First-principles data

crystal & space group & system & method & work of adhesion to Cu(001) by r2SCAN [J/m²] \\
\hline
Nb2CoB2 & #127 & partner: Cu(001), face: (0 0 1) & DFT (r2SCAN) & 3.85 \\